compound  symmetry  case  functional  remark  result
Ba3Fe3NbSi2O14  P321  neutral Si monovacancy (V_Si), at the Si-rich extreme  r2SCAN+U  -  change of net moment 2 μB
Sc4SeS2  R-3m  Mn in dilute solid solution  r2SCAN  it replaces S; with a chemical potential of -4.25 eV for the replaced atom  heat of solution from its element 0.79 eV
Ba2TmNbO6  Fm-3m  K on Ba's site  DD-RSH-CAM  further charges may be stable; 4f levels left out  transition level above valence band (+1/-1) 1.29 eV; transition level below conduction band (+1/-1) 4.33 eV
(010) Zr3Co surface  Cmcm  Zr-terminated, with 2 Zr beneath  r2SCAN  -  work function 3.8 eV
MnNb4S8  P63/mmc  (0001) surface, ending in half a plane of Mn over 4 S  r2SCAN  -  surface energy 0.5 J/m2
(100) Cr3C2 surface  Cmcm  Cr3C2-terminated, with Cr3C2 beneath  r2SCAN  -  work function 4.3 eV
4H-SiC  P63mc  defect pair of S substituting for C and S substituting for C (S_C–S_C)  HSE06  -  transition level above valence band (+3/+2) 1.88 eV; transition level below conduction band (+3/+2) 1.26 eV; transition level above valence band (+2/+1) 2.52 eV; transition level below conduction band (+2/+1) 0.62 eV; transition level above valence band (+1/0) 2.72 eV; transition level below conduction band (+1/0) 0.42 eV
BeZnSn2As4  I-42m  (101) surface, ending in half a plane of Sn over As  r2SCAN  -  mean surface energy 0.85 J/m²; mean tensile surface stress averaged over directions 0.9 N/m
Ta2Pd3Se8  Pbam  Pd on Ta's site  r2SCAN with HSE06 band edges  -  unpaired electrons (charge +1) 0.00; unpaired electrons (charge 0) 1
(01-12) Rh3In2S2 surface  R-3m  S-terminated, with 2 Rh beneath  r2SCAN  -  work function 5.5 eV
ternary skutterudite Ge3Ir2S3  -  P substituting for S (P_S), 18f site at (0.05, 0.6, 0.1), most favorable growth conditions for the defect  r2SCAN with HSE06 band edges  -  formation energy with Fermi level at valence band top (charge 0) 0.55 eV; formation energy with Fermi level at valence band top (charge -1) 0.56 eV
(110) Mg8Ga surface  I4/mmm  terminated by 3 Mg, with Mg2Ga beneath  r2SCAN  -  surface energy 0.8 J/m2
Zn2GeSiN4  I-4  Ge-on-Zn antisite defect (Ge_Zn), 2a site (0, 0, 0), in equilibrium with the host's decomposition products  r2SCAN with HSE06 band edges  -  formation energy with Fermi level in mid gap 1.12 eV
SrAg2TiS4  I222  (001) surface, ending in Ag over 2 S  r2SCAN  -  surface energy 0.3 J/m2
BiSnSbO6  P-31c  Bi monovacancy (V_Bi), growth conditions giving the lowest defect formation energy  r2SCAN with HSE06 band edges  -  formation energy with Fermi level in mid gap 2.98 eV
MgHg4S5  I-4m2  (1110) surface, ending in MgHg4S5 over MgHg4S5  r2SCAN+rVV10  -  surface energy 0.4 J/m2
Hg3BeS4  I-42m  (102) surface, ending in S over Hg3BeS2  r2SCAN  -  tensile surface stress averaged over directions 0.1 N/m
(102) Sr3Sc2O5Te surface  P4/mmm  terminated by a half-occupied layer of Sr, with O beneath, from the bulk band edges  HSE06  -  ionization potential 3.6 eV
(010) Cs3AsSe4 surface  Pnma  Cs-terminated, with Se beneath, from the bulk band edges  r2SCAN+rVV10  -  ionization potential 3.9 eV
C9H10NO9Tb  P-1  -  r2SCAN+rVV10  -  layer thickness between outermost nuclei 14.77 Å; layer spacing in the crystal 9.75 Å; shortest contact between layers 1.75 Å
(TaxV1−x)2O5 (x = 0.25)  C2/c  random substitutional alloy  HSE06  -  computed band gap with spin-orbit coupling 2.88 eV; computed least direct gap 3.11 eV; computed gap bowing 1.60 eV
polar orthorhombic HfO2  Pca21  Rh substituting for Hf (Rh_Hf)  r2SCAN with HSE06 band edges  further charges may be stable  transition level above valence band (+2/+1) 0.67 eV; transition level below conduction band (+2/+1) 5.41 eV; transition level above valence band (+1/0) 1.26 eV; transition level below conduction band (+1/0) 4.82 eV; transition level above valence band (0/-1) 2.04 eV; transition level below conduction band (0/-1) 4.05 eV
C8H4F3N  P21/c  Cl on F's site, site 4e at 0.2 0.61 0.25, in equilibrium with the phases into which the crystal would decompose  r2SCAN+rVV10 with HSE06 band edges  -  formation energy with Fermi level at valence band top (charge 0) 0.81 eV
Sr6Ga5N  R-3c  (0001) surface, ending in half a plane of Ga over 3 Sr  r2SCAN  -  work function 3.9 eV
huntite-type NdGa3(BO3)4  -  Co substituting for Ga (Co_Ga), growth conditions giving the lowest defect formation energy  r2SCAN with HSE06 band edges  -  formation energy with Fermi level in mid gap 0.37 eV
Na6MgS4  P63mc  N on S's site, site 2b at 1/3 2/3 0.06  r2SCAN with HSE06 band edges  -  unpaired electrons (charge +2) 1; unpaired electrons (charge 0) 1; unpaired electrons (charge -1) 0.00
Cu3Ga3Te4Se2  C2  Ga-on-Cu antisite defect (Ga_Cu), Wyckoff 4c, x = 0.04, y = 0, z = 0.29, in the chemical potential limit that most favors the defect  r2SCAN+rVV10 with HSE06 band edges  further charges may be stable  formation energy with Fermi level at valence band top (charge +2) 0.09 eV; formation energy with Fermi level at valence band top (charge +1) 0.84 eV; formation energy with Fermi level at valence band top (charge 0) 1.53 eV
Cu2MgSiTe4  I-42m  Mg-on-Cu antisite defect (Mg_Cu), growth conditions giving the lowest defect formation energy  r2SCAN+rVV10 with HSE06 band edges  further charges may be stable  formation energy with Fermi level in mid gap 0.85 eV
α-AgGaO2  -  Ga monovacancy (V_Ga)  HSE06  -  zero phonon line (electron capture at charge -2) 1.08 eV; relaxation energy (electron capture at charge -2) 0.68 eV; mean phonon energy (electron capture at charge -2) 46 meV; lower bound on the Huang Rhys factor (electron capture at charge -2) 14.8; classical barrier to nonradiative capture (electron capture at charge -2) 0.06 eV
ordered Hf0.5Zr0.5O2  Cmmm  La substituting for Zr (La_Zr)  r2SCAN with HSE06 band edges  further charges may be stable  unpaired electrons (charge 0) 1; unpaired electrons (charge -1) 0.00
orthorhombic CaBi2Ta2O9  -  Bi monovacancy (V_Bi)  HSE06  further charges may be stable  transition level above valence band (+3/+2) 0.86 eV; transition level below conduction band (+3/+2) 3.40 eV; transition level above valence band (+2/+1) 1.11 eV; transition level below conduction band (+2/+1) 3.14 eV; transition level above valence band (+1/-3) 1.50 eV; transition level below conduction band (+1/-3) 2.75 eV
LiGeBO4  I-4  F on O's site  r2SCAN with HSE06 band edges  further charges may be stable  zero phonon line (hole capture at charge -1) 4.72 eV; relaxation energy (hole capture at charge -1) 1.50 eV; mean phonon energy (hole capture at charge -1) 75 meV; lower bound on the Huang Rhys factor (hole capture at charge -1) 19.8; classical barrier to nonradiative capture (hole capture at charge -1) 1.74 eV; emission peak if radiative (hole capture at charge -1) 3.22 eV